Computed values

| compound | case | theory | remark | ¹¹⁵In nuclear quadrupole coupling constant (C_Q) [MHz] |
|---|---|---|---|---|
| amorphous InGaZnO4 (cooled at 270 K/ps) | In atom (bonded to 5 O; to 6 O without the defect; 3.61 Å from the defect) at an O vacancy holding two H (charge 0; as two H on metals; the missing O was bonded to 2 In and 2 Zn; nearest metals Zn at 1.8 Å, Zn at 2.0 Å, In at 2.2 Å, Ga at 3.4 Å and Ga at 3.5 Å) | LAK on r²SCAN geometries | such values missed their lab check, which had only other elements; a learned potential made the glass; includes a lasting rearrangement of the glass | -298 |